First-principles data

Task: estimate the DFT-PBEsol result for a sheet of SnZnSe2 (remark: doubtful).
Answer: ionization energy 5.43 eV